DFT results

When VSe2 (vanadium diselenide) (#194) (using the VS2 cell parameters) is calculated with DFT (PBEsol), the density of states within about 0.2 eV of the Fermi level is 0.739 states/eV per atom, the spin polarisation near the Fermi level is -13.42 % and the largest spin moment on one atom is 0.451 μB.

When TaRu7 (P-6m2) is calculated with hybrid DFT (HSE06), the density of states within about 0.2 eV of the Fermi level is 0.658 states/eV per atom.

We ran WC on SnY2S (#166) (using the Y2GeS cell parameters) and found that its density of states within about 0.2 eV of the Fermi level is 0.496 states/eV per atom and its mean Fermi velocity is 3.632 10⁵ m/s.

We ran PBEsol+SOC on ordered Al0.5Ga1.5NSb (#156) and found that its density of states within about 0.2 eV of the Fermi level is 0.217 states/eV per atom.